First-principles data

According to MACE-MPA-0 (machine-learned potential), Hf$_8$Ta (I4/mmm) has a minimum optical phonon frequency ω$_{min}$ at the Γ point (imaginary modes negative) of 50.48 cm⁻¹.

At the PBEsol level, SnSeTe (I2$_1$2$_1$2$_1$) (remark: doubtful: it relaxed to a cell whose proportions differ from the given one's by over 8%) shows a median photon energy of the optical transitions of 2.940 eV.

According to r²SCAN+rVV10, C$_{12}$H$_{12}$N$_2$Te$_2$ (P$\bar{1}$) (under uniaxial strain of +3% in the [001] direction, other dimensions fixed) has an orientationally averaged effective hole mass (harmonic average) of 1.382 m_e, an energy relative to the unstrained structure of 0.510 meV per atom and a uniaxial tensile stress (negative in compression) of 0.464 GPa.

At the r2SCAN level, TaRh$_3$B (Pm$\bar{3}$m) shows a mean atomic volume of 13.5 Å³ per atom.